Computed values

Compound; Space group; System; Functional; Remark; Result
wurtzite-stannite CdCu2SiS4; -; germanium on the copper site (GeCu), substitution level 1/8; r²SCAN; -; "lattice constant a 7.569 Å; lattice constant b 6.589 Å; lattice constant c 6.314 Å; mean distance from the doped site to its 4 nearest neighbours 2.642 Å; change in volume per atom 2.979 %"
Bi4SeTe5; P2/m; -; PET-OMat-S+D3(BJ) (machine-learned potential); -; formation energy -0.26 eV/atom
Zn4NiRh2; I4/mmm, no. 139; gallium on the zinc site (GaZn), substitution level 1/16; HSE06; -; density of states within about 0.4 eV of the Fermi level 0.152 states/eV per atom
OsBa2H6; Fm-3m, no. 225; (111) surface plane, slab thickness = 4.6 Å; HSE06; -; ionization energy 3.13 eV
ordered Hf1.5Ti1.5WSi4; Pm, no. 6; gallium on the silicon site (GaSi) (site 8 of 8), substitution level 1/16; r²SCAN; -; substitution energy 0.04 eV
ScNiAl; P31m; -; optB88-vdW; -; density of states within about 0.4 eV of the Fermi level 0.715 states/eV per atom
Zn5AgSc4; P4/mmm, no. 123; -; PBEsol; -; lowest optical phonon at the zone centre (negative if imaginary) 66.04 cm⁻¹
vacancy-ordered double perovskite cesium hafnium bromide; -; (111) surface plane, slab thickness = 6.2 Å; HSE12s; -; electron affinity 2.48 eV
GaNa3I4; I4/mmm, no. 139; -; MACE-MPA-0 (machine-learned potential); -; "shear modulus (Hill average) 7.65 GPa; Young's modulus (Hill average) 19.87 GPa; elastic constant C11 32.29 GPa; elastic constant C12 9.47 GPa; elastic constant C13 8.10 GPa; elastic constant C33 32.08 GPa"
Y4AsTe3; I4/mmm, no. 139; -; PET-OMat-S (machine-learned potential); -; formation energy -1.39 eV/atom
Cd4AlZn7S12; P3m1; far pair; PBEsol; doubtful: the reference from which the result counts may be unsound; interaction energy of the pair (negative for attraction) -0.021 eV
Zr3Pb2O8; C2/m, no. 12; -; r²SCAN; -; elastic Debye temperature 301.6 K